Relaxed structures from a DFT study of interstitial H near the interface of HfO2 on GaN(0001)

They can include metastable forms and reference structures, such as a clean host or a free molecule. Learned potentials proposed many of the starting structures, and made any amorphous part.

A periodic cell (Ga75H5Hf36N75O73, net moment 1 μB), relaxed in r2SCAN:
264
Lattice="11.4785 0 0 -0.4415 11.47 0 0.3635 -0.1144 23.3649" pbc="T T T"
N 6.716 0.412 0.075
N 8.944 2.594 0.066
N 5.781 3.359 0.059
N 2.561 3.967 0.093
N 10.966 4.718 0.127
N 4.891 6.37 0.092
N 1.827 7.021 0.11
N 10.246 7.868 0.092
N 0.994 10.246 0.104
N 0.564 1.579 0.174
N 6.995 8.628 0.199
N 4.163 9.347 0.192
N 8.003 5.631 0.263
N 9.325 10.918 0.321
N 3.665 0.973 0.363
Ga 4.371 4.555 0.692
Ga 0.553 8.422 0.695
Ga 8.811 9.07 0.718
Ga 8.479 0.838 0.775
Ga 10.727 2.904 0.804
Ga 7.545 3.78 0.77
Ga 1.251 5.258 0.769
Ga 9.829 6.102 0.818
Ga 5.837 10.072 0.833
Ga 2.796 10.589 0.759
Ga 5.391 1.616 0.867
Ga 2.24 2.197 0.887
Ga 6.621 6.853 0.935
Ga 3.55 7.602 0.854
Ga -0.341 11.377 0.981
N 8.466 0.755 2.745
N 7.576 3.807 2.745
N 4.459 4.548 2.681
N 1.328 5.306 2.725
N 0.511 8.384 2.701
N 8.878 9.128 2.719
N 5.378 1.53 2.799
N 2.264 2.257 2.825
N 10.672 2.994 2.778
N 9.767 6.097 2.773
N 6.654 6.848 2.842
N 3.578 7.641 2.778
N 5.825 9.971 2.79
N 2.724 10.666 2.753
N -0.378 11.408 2.879
Ga 6.712 0.265 3.424
Ga 3.604 0.977 3.402
Ga 8.9 2.527 3.404
Ga 5.799 3.324 3.385
Ga 2.694 4.065 3.39
Ga 11.072 4.793 3.401
Ga 8.011 5.583 3.423
Ga 4.869 6.325 3.416
Ga 1.8 7.093 3.386
Ga 10.221 7.888 3.378
Ga 7.125 8.657 3.406
Ga 4.056 9.421 3.394
Ga 0.979 10.131 3.421
Ga 9.305 10.905 3.407
Ga 0.501 1.743 3.457
H 3.126 5.809 4.228
N 5.802 3.304 5.344
N 6.7 0.233 5.369
N 3.599 0.979 5.356
N 0.49 1.753 5.399
N 8.896 2.521 5.37
N 2.697 4.037 5.38
N 11.089 4.811 5.37
N 8.013 5.587 5.377
N 4.926 6.353 5.388
N 1.796 7.118 5.377
N 10.209 7.881 5.352
N 7.13 8.645 5.365
N 4.044 9.397 5.356
N 0.948 10.155 5.378
N 9.32 10.921 5.364
Ga 8.459 0.733 6.013
Ga 5.369 1.505 5.967
Ga 2.268 2.244 5.989
Ga 10.655 3.036 6.031
Ga 7.572 3.799 5.993
Ga 4.475 4.564 5.997
Ga 1.368 5.324 6.015
Ga 9.779 6.1 6.009
Ga 6.69 6.869 6.013
Ga 3.579 7.625 6.005
Ga 0.479 8.385 6.024
Ga 8.887 9.146 6.022
Ga 5.805 9.914 5.999
Ga 2.719 10.665 5.995
Ga 11.087 11.43 5.997
N 5.38 1.489 7.909
N 2.273 2.259 7.934
N 7.581 3.794 7.947
N 4.485 4.566 7.939
N 2.712 10.669 7.944
N 11.53 -0.022 7.952
N 8.463 0.718 7.968
N 10.666 3.042 8.007
N 1.375 5.327 7.982
N 9.772 6.097 7.976
N 6.675 6.871 7.975
N 3.574 7.621 7.967
N 0.478 8.379 7.984
N 8.887 9.151 7.983
N 5.798 9.906 7.951
Ga 3.616 0.993 8.54
Ga 5.803 3.268 8.536
Ga 2.723 4.04 8.549
Ga 6.686 0.211 8.586
Ga 0.525 1.744 8.601
Ga 8.887 2.499 8.585
Ga 11.088 4.841 8.644
Ga 7.999 5.588 8.588
Ga 4.902 6.35 8.598
Ga 1.812 7.116 8.612
Ga 7.122 8.66 8.64
Ga 4.04 9.405 8.598
Ga 0.935 10.179 8.569
Ga 9.348 10.923 8.644
Ga 10.187 7.876 8.653
N 6.694 0.198 10.534
N 3.639 1.003 10.464
N 5.809 3.25 10.461
N 2.759 4.031 10.487
N 7.973 5.582 10.538
N 0.929 10.193 10.505
N 0.558 1.759 10.576
N 8.887 2.477 10.557
N 4.874 6.351 10.566
N 1.791 7.113 10.598
N 10.177 7.875 10.614
N 7.11 8.676 10.594
N 4.025 9.412 10.554
N 9.371 10.929 10.611
N 11.098 4.853 10.658
Ga 2.365 2.261 11.132
Ga 10.667 3.024 11.08
Ga 7.543 3.778 11.055
Ga 4.522 4.524 11.125
Ga 1.463 5.273 11.143
Ga 6.663 6.891 11.147
Ga 0.459 8.445 11.127
Ga 2.701 10.713 11.086
Ga 8.435 0.664 11.175
Ga 5.391 1.489 11.163
Ga 3.56 7.652 11.195
Ga 11.572 -0.026 11.262
Ga 9.694 6.114 11.307
Ga 5.764 9.938 11.275
Ga 8.871 9.155 11.357
O 10.59 2.801 12.932
O 7.508 3.668 12.923
O 4.809 4.222 12.949
H 8.849 9.244 12.908
O 2.496 11.027 12.867
O 5.364 1.281 12.966
O 2.504 2.385 13.024
O 2.067 5.263 12.951
O 6.407 6.899 12.989
O 0.618 8.628 13.001
O 0.324 0.081 13.133
O 8.3 0.606 13.098
O 9.234 6.228 13.08
O 3.384 7.869 13.08
O 5.627 9.927 13.133
Hf 8.809 2.466 13.909
Hf 1.532 7.045 13.89
Hf 0.693 1.933 13.988
Hf 6.453 5.103 14.089
Hf 3.914 0.829 14.167
Hf 5.135 8.039 14.184
Hf 3.356 4.347 14.345
Hf 1.226 10.197 14.341
O 4.707 6.033 14.616
Hf 6.876 11.084 14.635
O 11.437 5.981 14.679
Hf 9.43 6.184 15.018
O 6.815 9.004 14.973
O 8.944 4.104 15.06
O 1.873 0.808 15.159
O 1.485 3.415 15.198
O 3.08 10.449 15.168
O 10.457 1.841 15.369
O 2.417 5.917 15.428
O 5.56 0.393 15.545
O 7.746 1.702 15.52
O 3.977 2.538 15.455
O 1.453 8.277 15.48
O 7.433 6.327 15.577
O 6.033 4.098 15.776
O 11.323 10.16 15.802
O 8.546 10.725 15.866
O 4.295 8.382 16.114
O 9.694 7.94 16.231
Hf 0.697 4.949 16.328
Hf 10.71 0.179 16.674
Hf 6.006 2.227 16.699
Hf 7.833 8.844 16.652
Hf 9.368 3.139 16.912
O 9.989 5.256 16.859
Hf 4.192 10.394 16.854
Hf 2.515 2.215 17.043
Hf 2.983 7.135 16.999
O 6.239 10.177 17.125
Hf -0.006 8.593 17.185
O 4.656 5.864 17.303
O 2.428 4.354 17.365
Hf 6.683 5.464 17.419
O 0.715 6.596 17.52
O 0.845 1.191 17.552
O 7.537 3.451 17.589
O 11.396 3.587 17.596
O 3.551 0.52 17.702
O 6.895 7.511 17.906
O 2.059 8.912 17.857
O 9.798 1.431 18.044
O 4.429 2.836 18.097
O 10.642 10.207 18.199
O 6.118 0.927 18.346
O 8.204 9.586 18.659
Hf 3.831 4.738 18.793
O 8.424 5.805 18.806
O 4.43 9.841 18.845
Hf 10.402 5.633 18.859
O 3.074 6.73 19.063
O 10.414 7.665 19.117
Hf 11.529 2.258 19.189
O 5.87 4.858 19.247
Hf 6.385 10.579 19.156
O 2.142 2.701 19.312
Hf 4.32 1.159 19.617
O 10.07 3.724 19.62
Hf 7.926 7.596 19.704
Hf 2.854 8.942 19.71
Hf 9.644 10.489 19.952
O 11.398 0.573 20.321
O 8.357 0.178 20.43
O 6.444 8.929 20.43
O 2.342 10.732 20.35
O 5.706 0.067 20.738
O 5.539 2.517 20.685
O 1.357 5.119 20.693
O 1.34 7.902 20.822
O 3.897 4.709 20.948
O 9.035 8.758 21.005
O 10.063 5.905 21.063
O 3.998 7.929 21.116
Hf 6.155 4.421 21.156
O 6.901 6.467 21.164
O 11.166 9.872 21.244
O 2.957 1.492 21.336
O 11.675 2.863 21.282
O 7.93 3.428 21.257
Hf 10.835 7.842 21.299
Hf 2.142 3.349 21.419
Hf 2.626 6.444 21.394
Hf 7.083 1.347 21.495
Hf 1.44 -0.048 21.62
Hf 9.985 3.928 21.658
Hf 5.784 8.028 22.045
H 8.265 5.755 22.636
H 3.984 0.963 22.709
H 9.793 10.805 22.674

A periodic cell (Ga75H5Hf36N75O73, charge +1), relaxed in r2SCAN:
264
Lattice="11.4785 0 0 -0.4415 11.47 0 0.3635 -0.1144 23.3649" pbc="T T T"
N 5.804 3.373 0.049
N 6.729 0.426 0.078
N 0.555 1.602 0.118
N 8.934 2.613 0.073
N 4.904 6.426 0.097
N 1.859 7.094 0.105
N 10.261 7.885 0.082
N 1.002 10.28 0.1
N 10.924 4.74 0.154
N 7.013 8.653 0.19
N 4.181 9.353 0.205
N 3.697 0.957 0.29
N 7.994 5.652 0.262
N 9.332 10.944 0.31
N 2.581 3.998 0.356
Ga 4.476 4.622 0.641
Ga 1.168 5.389 0.697
Ga 0.557 8.464 0.69
Ga 8.828 9.093 0.703
Ga 2.81 10.584 0.746
Ga 8.485 0.857 0.785
Ga 2.243 2.085 0.821
Ga 10.711 2.927 0.801
Ga 7.555 3.8 0.785
Ga 9.804 6.141 0.831
Ga 5.851 10.087 0.835
Ga 5.405 1.631 0.852
Ga 6.637 6.894 0.942
Ga 3.563 7.629 0.885
Ga -0.342 11.393 0.964
Ga 2.664 4.07 2.569
N 8.471 0.775 2.749
N 4.487 4.602 2.672
N 1.307 5.383 2.701
N 0.515 8.412 2.7
N 8.886 9.149 2.711
N 2.737 10.682 2.744
N 5.376 1.553 2.786
N 2.262 2.221 2.778
N 10.682 3.014 2.776
N 7.572 3.827 2.755
N 9.767 6.118 2.783
N 6.659 6.871 2.846
N 3.578 7.631 2.815
N 5.83 9.986 2.791
N -0.373 11.435 2.863
Ga 6.715 0.282 3.423
Ga 3.619 0.986 3.409
Ga 8.903 2.546 3.408
Ga 5.793 3.341 3.396
Ga 11.075 4.813 3.406
Ga 8.012 5.603 3.432
Ga 4.884 6.351 3.434
Ga 1.798 7.129 3.402
Ga 10.226 7.912 3.381
Ga 7.137 8.68 3.409
Ga 4.062 9.43 3.401
Ga 0.985 10.158 3.414
Ga 9.312 10.922 3.404
Ga 0.5 1.762 3.461
H 2.711 4.086 4.577
N 5.805 3.317 5.349
N 6.703 0.248 5.365
N 3.604 0.995 5.357
N 0.503 1.768 5.399
N 8.907 2.534 5.37
N 11.095 4.825 5.372
N 8.01 5.6 5.382
N 4.911 6.358 5.378
N 1.814 7.116 5.365
N 10.218 7.893 5.353
N 7.135 8.657 5.365
N 4.051 9.406 5.359
N 0.956 10.168 5.371
N 9.327 10.932 5.359
N 2.708 4.068 5.587
Ga 8.466 0.743 6.012
Ga 5.377 1.516 5.976
Ga 2.266 2.218 6.036
Ga 10.663 3.049 6.04
Ga 7.583 3.808 5.998
Ga 4.533 4.594 6.048
Ga 9.776 6.115 6.013
Ga 6.683 6.884 6.013
Ga 3.583 7.633 6.009
Ga 0.493 8.394 6.019
Ga 8.894 9.157 6.024
Ga 5.812 9.927 6.002
Ga 2.727 10.671 5.997
Ga 11.091 11.438 5.997
Ga 1.336 5.377 6.065
N 11.537 -0.015 7.95
N 5.388 1.495 7.912
N 7.587 3.798 7.948
N 5.806 9.911 7.95
N 2.72 10.674 7.942
N 8.471 0.724 7.964
N 2.28 2.26 7.961
N 10.675 3.05 8.011
N 4.5 4.576 7.97
N 1.376 5.34 8.011
N 9.777 6.103 7.976
N 6.675 6.878 7.972
N 3.58 7.623 7.969
N 0.488 8.383 7.977
N 8.893 9.157 7.981
Ga 6.697 0.214 8.586
Ga 3.629 0.991 8.55
Ga 0.527 1.746 8.615
Ga 8.895 2.503 8.586
Ga 5.814 3.27 8.551
Ga 2.731 4.048 8.568
Ga 8.001 5.596 8.586
Ga 4.91 6.363 8.621
Ga 1.821 7.129 8.631
Ga 7.129 8.663 8.644
Ga 4.049 9.407 8.599
Ga 0.941 10.183 8.565
Ga 9.354 10.927 8.644
Ga 11.088 4.849 8.661
Ga 10.195 7.884 8.65
N 6.707 0.194 10.53
N 3.654 0.996 10.467
N 5.814 3.25 10.469
N 2.768 4.031 10.498
N 7.977 5.583 10.533
N 0.935 10.191 10.498
N 0.563 1.757 10.584
N 8.895 2.477 10.556
N 4.881 6.353 10.582
N 1.8 7.115 10.61
N 10.184 7.877 10.61
N 7.118 8.672 10.598
N 4.034 9.409 10.553
N 9.379 10.928 10.608
N 11.104 4.856 10.667
Ga 2.377 2.254 11.126
Ga 10.672 3.027 11.079
Ga 7.55 3.779 11.05
Ga 4.53 4.524 11.141
Ga 0.464 8.445 11.127
Ga 2.708 10.707 11.077
Ga 8.444 0.663 11.174
Ga 5.407 1.485 11.159
Ga 1.473 5.273 11.153
Ga 6.672 6.888 11.161
Ga 3.569 7.654 11.208
Ga 11.579 -0.033 11.258
Ga 9.697 6.117 11.301
Ga 5.773 9.936 11.278
Ga 8.878 9.155 11.357
O 10.595 2.805 12.931
O 7.503 3.656 12.911
H 8.856 9.249 12.907
O 2.499 11.008 12.858
O 5.406 1.261 12.959
O 2.522 2.342 13.009
O 4.821 4.219 12.964
O 2.095 5.264 12.955
O 6.408 6.877 13.002
O 0.621 8.624 12.998
O 0.333 0.061 13.132
O 8.314 0.602 13.1
O 9.215 6.238 13.065
O 3.391 7.867 13.092
O 5.64 9.92 13.137
Hf 8.812 2.464 13.895
Hf 1.533 7.038 13.888
Hf 0.701 1.919 13.953
Hf 3.946 0.796 14.132
Hf 6.472 5.083 14.103
Hf 5.136 8.017 14.197
Hf 1.229 10.181 14.335
Hf 3.376 4.353 14.367
O 4.719 6.024 14.638
Hf 6.892 11.063 14.627
O 11.425 5.972 14.652
O 8.886 4.12 15.032
Hf 9.416 6.205 15
O 6.818 8.995 14.976
O 1.476 3.417 15.126
O 1.894 0.822 15.171
O 3.091 10.43 15.152
O 10.459 1.843 15.355
O 4.015 2.499 15.413
O 2.411 5.927 15.427
O 5.584 0.363 15.544
O 7.753 1.719 15.535
O 1.428 8.283 15.475
O 7.419 6.338 15.603
O 5.996 4.093 15.795
O -0.141 10.189 15.803
O 8.553 10.72 15.882
O 4.287 8.344 16.136
O 9.702 7.948 16.222
Hf 0.684 4.921 16.285
Hf 10.704 0.194 16.677
Hf 6.019 2.207 16.7
Hf 7.825 8.81 16.663
O 9.959 5.271 16.809
Hf 4.206 10.353 16.837
Hf 2.544 2.13 16.918
Hf 9.329 3.138 16.88
Hf 2.971 7.085 17.035
O 6.25 10.151 17.135
O 2.447 4.238 17.246
Hf 0.007 8.593 17.162
O 4.584 5.823 17.344
Hf 6.618 5.468 17.431
O 0.727 6.563 17.487
O 0.869 1.253 17.593
O 7.51 3.455 17.595
O 11.327 3.614 17.572
O 3.543 0.45 17.688
O 6.858 7.511 17.936
O 2.086 8.878 17.869
O 9.791 1.455 18.032
O 4.334 2.724 18.139
O 10.676 10.22 18.185
O 6.152 0.923 18.355
O 8.241 9.563 18.65
Hf 3.722 4.611 18.821
Hf 10.352 5.648 18.786
O 8.381 5.802 18.763
O 4.442 9.909 18.866
O 2.983 6.607 19.13
O 10.464 7.665 19.085
Hf 6.437 10.564 19.148
Hf 11.514 2.337 19.196
O 5.783 4.78 19.239
O 1.955 3.181 19.46
Hf 4.374 1.021 19.621
O 10.066 3.789 19.623
Hf 7.938 7.578 19.729
Hf 2.859 8.983 19.719
Hf 9.684 10.49 19.933
O 11.451 0.589 20.269
O 8.404 0.178 20.414
O 6.489 8.932 20.431
O 2.417 10.782 20.367
O 5.546 2.456 20.712
O 5.776 0.018 20.762
O 1.378 7.976 20.817
O 3.814 4.683 21.014
O 9.941 5.971 21.026
O 9.079 8.757 20.988
Hf 6.141 4.37 21.121
O 1.189 5.251 21.145
O 6.862 6.449 21.147
O 4.034 7.996 21.081
O 2.893 1.572 21.223
O 7.931 3.428 21.234
O 11.191 9.886 21.232
O 11.562 2.847 21.316
Hf 10.872 7.826 21.275
Hf 2.666 6.481 21.376
Hf 7.133 1.333 21.491
Hf 2.012 3.399 21.5
Hf 1.44 -0.019 21.588
Hf 9.948 3.996 21.653
Hf 5.795 8.045 22.038
H 4.05 0.935 22.637
H 8.245 5.777 22.636
H 9.787 10.836 22.662

A periodic cell (Ga75H5Hf36N75O73, net moment 1 μB), relaxed in r2SCAN:
264
Lattice="11.4785 0 0 -0.4415 11.47 0 0.3635 -0.1144 23.3649" pbc="T T T"
N 10.229 7.866 0.044
N 6.718 0.419 0.063
N 8.933 2.591 0.054
N 5.773 3.377 0.064
N 2.577 3.957 0.062
N 10.932 4.71 0.111
N 4.911 6.363 0.062
N 1 10.287 0.068
N 0.564 1.6 0.156
N 8.007 5.63 0.247
N 6.999 8.631 0.186
N 4.182 9.378 0.155
N 3.669 0.98 0.344
N 1.838 7.029 0.255
N 9.329 10.924 0.303
Ga 0.498 8.5 0.587
Ga 4.372 4.562 0.706
Ga 1.216 5.157 0.707
Ga 8.811 9.078 0.703
Ga 2.804 10.601 0.744
Ga 8.477 0.84 0.772
Ga 10.707 2.896 0.801
Ga 7.54 3.782 0.77
Ga 9.823 6.111 0.808
Ga 3.66 7.647 0.809
Ga 5.847 10.084 0.823
Ga 5.394 1.626 0.857
Ga 2.242 2.192 0.877
Ga 6.639 6.853 0.929
Ga -0.343 11.404 0.965
Ga 1.774 7.08 2.639
N 0.462 8.431 2.623
N 8.463 0.755 2.738
N 7.57 3.812 2.74
N 4.432 4.574 2.704
N 1.329 5.25 2.689
N 8.875 9.131 2.706
N 2.724 10.658 2.739
N 5.375 1.537 2.789
N 2.264 2.252 2.814
N 10.667 2.998 2.773
N 9.773 6.102 2.763
N 6.653 6.851 2.835
N 3.594 7.623 2.762
N 5.815 9.969 2.781
N -0.377 11.411 2.865
Ga 6.707 0.267 3.42
Ga 3.606 0.974 3.399
Ga 8.893 2.528 3.404
Ga 5.792 3.331 3.388
Ga 2.697 4.047 3.4
Ga 11.063 4.794 3.41
Ga 8.012 5.584 3.423
Ga 4.88 6.324 3.429
Ga 10.21 7.891 3.378
Ga 7.123 8.663 3.404
Ga 4.048 9.42 3.405
Ga 0.98 10.138 3.417
Ga 9.305 10.907 3.403
Ga 0.498 1.745 3.455
H 1.853 7.136 4.609
N 5.799 3.309 5.344
N 10.22 7.883 5.35
N 6.7 0.236 5.364
N 3.599 0.979 5.351
N 0.496 1.757 5.395
N 8.895 2.522 5.367
N 2.7 4.061 5.358
N 11.093 4.814 5.372
N 8.015 5.589 5.375
N 4.908 6.353 5.375
N 7.129 8.644 5.362
N 4.045 9.396 5.362
N 0.95 10.149 5.373
N 9.323 10.921 5.36
N 1.824 7.111 5.62
Ga 8.461 0.733 6.014
Ga 5.37 1.508 5.969
Ga 2.275 2.256 5.985
Ga 10.652 3.033 6.035
Ga 7.571 3.8 5.996
Ga 4.472 4.568 5.999
Ga 9.779 6.102 6.019
Ga 6.685 6.865 6.012
Ga 8.884 9.148 6.025
Ga 5.812 9.922 6.004
Ga 2.719 10.669 6.005
Ga 11.089 11.437 5.999
Ga 1.361 5.269 6.07
Ga 3.647 7.642 6.078
Ga 0.449 8.418 6.082
N 5.38 1.489 7.91
N 2.277 2.265 7.932
N 7.581 3.794 7.949
N 4.482 4.569 7.941
N 11.533 -0.02 7.955
N 8.464 0.718 7.969
N 10.667 3.043 8.009
N 1.375 5.318 8.018
N 9.775 6.1 7.984
N 6.673 6.871 7.974
N 3.589 7.626 8.016
N 0.473 8.385 8.021
N 8.887 9.151 7.986
N 5.799 9.909 7.955
N 2.712 10.669 7.952
Ga 3.617 0.996 8.543
Ga 5.803 3.269 8.537
Ga 6.689 0.214 8.591
Ga 0.528 1.748 8.605
Ga 8.888 2.498 8.588
Ga 2.73 4.036 8.573
Ga 7.999 5.59 8.589
Ga 4.912 6.343 8.624
Ga 1.814 7.116 8.639
Ga 7.121 8.66 8.646
Ga 4.046 9.416 8.623
Ga 0.936 10.188 8.59
Ga 9.349 10.923 8.648
Ga 11.083 4.838 8.666
Ga 10.179 7.877 8.675
N 6.695 0.197 10.539
N 3.641 1.001 10.468
N 5.808 3.249 10.463
N 2.765 4.028 10.507
N 7.974 5.581 10.539
N 0.93 10.194 10.522
N 0.562 1.758 10.584
N 8.89 2.474 10.562
N 4.878 6.347 10.586
N 1.792 7.111 10.622
N 10.173 7.875 10.633
N 7.11 8.676 10.603
N 4.027 9.415 10.573
N 9.373 10.927 10.617
N 11.098 4.852 10.676
Ga 7.544 3.776 11.049
Ga 2.369 2.257 11.139
Ga 10.668 3.022 11.085
Ga 4.527 4.52 11.141
Ga 0.457 8.444 11.139
Ga 2.703 10.715 11.095
Ga 8.436 0.663 11.175
Ga 5.394 1.488 11.166
Ga 1.465 5.268 11.161
Ga 6.668 6.89 11.155
Ga 3.565 7.652 11.205
Ga 11.571 -0.025 11.27
Ga 9.692 6.11 11.315
Ga 5.767 9.94 11.286
Ga 8.868 9.157 11.368
O 10.59 2.801 12.941
O 7.503 3.659 12.916
H 8.84 9.254 12.919
O 2.496 11.027 12.875
O 5.367 1.282 12.971
O 2.513 2.374 13.034
O 4.823 4.219 12.965
O 2.087 5.257 12.967
O 6.405 6.896 12.998
O 0.616 8.632 13.014
O 0.323 0.079 13.144
O 8.297 0.602 13.104
O 9.203 6.22 13.082
O 3.383 7.872 13.094
O 5.623 9.936 13.146
Hf 8.804 2.463 13.9
Hf 1.537 7.043 13.886
Hf 0.699 1.932 13.985
Hf 6.472 5.101 14.087
Hf 3.916 0.827 14.166
Hf 5.133 8.031 14.192
Hf 1.226 10.196 14.342
Hf 3.375 4.352 14.362
O 4.716 6.033 14.628
Hf 6.871 11.076 14.632
O 11.434 5.975 14.665
Hf 9.428 6.185 15.011
O 6.818 8.995 14.963
O 8.905 4.108 15.05
O 1.871 0.811 15.171
O 1.491 3.407 15.202
O 3.077 10.447 15.176
O 10.454 1.849 15.37
O 2.416 5.922 15.428
O 5.56 0.39 15.548
O 7.747 1.706 15.527
O 3.985 2.529 15.466
O 1.45 8.272 15.487
O 7.434 6.338 15.586
O 6.023 4.102 15.778
O 11.32 10.157 15.797
O 8.548 10.717 15.861
O 4.288 8.377 16.123
O 9.698 7.936 16.226
Hf 0.696 4.943 16.311
Hf 7.835 8.827 16.637
Hf 10.706 0.177 16.661
Hf 6 2.225 16.691
O 9.984 5.247 16.831
Hf 9.35 3.132 16.896
Hf 4.192 10.389 16.854
Hf 2.515 2.208 17.037
Hf 2.975 7.126 17.007
O 6.242 10.168 17.11
Hf 0.001 8.588 17.173
O 2.437 4.347 17.346
O 4.65 5.868 17.312
Hf 6.676 5.462 17.412
O 0.714 6.58 17.514
O 0.836 1.203 17.552
O 7.527 3.446 17.587
O 11.38 3.611 17.609
O 3.542 0.506 17.713
O 6.89 7.509 17.905
O 2.053 8.892 17.878
O 9.788 1.426 18.033
O 4.416 2.816 18.112
O 10.655 10.206 18.189
O 6.121 0.915 18.335
O 8.221 9.576 18.637
Hf 3.83 4.727 18.789
Hf 10.398 5.603 18.828
O 8.426 5.797 18.77
O 4.438 9.826 18.844
O 3.056 6.71 19.084
O 10.431 7.644 19.101
Hf 6.402 10.57 19.132
Hf 11.503 2.258 19.18
O 5.868 4.846 19.244
O 2.092 2.768 19.316
Hf 4.342 1.119 19.615
O 10.04 3.714 19.611
Hf 7.95 7.583 19.678
Hf 2.873 8.906 19.719
Hf 9.655 10.479 19.936
O 11.397 0.57 20.316
O 2.368 10.707 20.344
O 8.369 0.169 20.41
O 6.468 8.922 20.399
O 5.729 0.044 20.727
O 5.544 2.497 20.691
O 1.342 5.158 20.805
O 3.89 4.697 20.936
O 1.387 7.897 20.91
O 10.041 5.896 21.034
O 9.048 8.752 20.985
O 6.924 6.46 21.142
O 4.03 7.899 21.124
Hf 6.147 4.404 21.155
O 11.192 9.849 21.201
O 2.955 1.479 21.296
O 11.652 2.868 21.267
O 7.921 3.415 21.251
Hf 10.847 7.816 21.251
Hf 2.122 3.335 21.387
Hf 7.1 1.333 21.482
Hf 2.667 6.424 21.467
Hf 1.451 -0.059 21.583
Hf 9.964 3.926 21.649
Hf 5.838 8.026 22.009
H 8.267 5.757 22.621
H 3.988 0.968 22.691
H 9.788 10.821 22.655
